{"formula": "tetragonal DyBi2O4Br", "sg": "P4/mmm", "xc": "hybrid DFT (HSE06)", "remark": "4f levels left out", "calculated bandgap [eV]": 2.28}
{"formula": "tetragonal Li5Al3Si2P2", "sg": "I-4m2", "xc": "hybrid DFT (HSE06)", "calculated bandgap [eV]": 1.03}
{"formula": "tetragonal CsBr2F", "sg": "P4/mmm", "xc": "hybrid DFT (HSE06)", "calculated bandgap [eV]": 2.97}
{"formula": "orthorhombic In2ZrOF4", "sg": "Pnma", "xc": "hybrid DFT (HSE06)", "calculated bandgap [eV]": 2.89}